With HISS+SOC, we obtain for Zr2VZn (P4/mmm) (on the lattice of Ti2VZn) a calculated E_gap of 0.00 eV.